First-principles data

r²SCAN+rVV10 run on CuIn7Ga8Sb16 in I-42m finished: energy of formation = -0.15 eV/atom
hybrid DFT (HSE06) run on A-site-ordered perovskite YCu₃Cr₄O₁₂ finished: calculated band gap = 1.45 eV
DFT (r2SCAN) run on rhombohedral UZrC₂ in #166, Cl interstitial defect finished: change of the cell's net moment with one Cl atom added = 0.97 μB
DFT (r2SCAN) run on monoclinic Ni₇Si₃(510) surface in #12, treated as non-magnetic finished: surface energy = 1.86 J/m2